First-principles data

compound, space group, method, direct optical absorption onset E_onset at 1 μm⁻¹ [eV], calculated absorption edge offset above Eg [eV], direct optical absorption onset E_onset at 10 μm⁻¹ [eV], direct absorption coefficient at 589 nm [per μm], ideal solar cell efficiency for a 0.5 μm thick absorber with direct absorption only [%]
Na2Cs3Br5, Immm, r²SCAN+rVV10 shifted to the HSE06 gap, 5.50, 0.12, 6.33, 0.00, 0.0
MgGe4V2O12, P1, r²SCAN+U shifted to the HSE06 gap, 3.32, 0.08, 5.60, 0.00, 1.3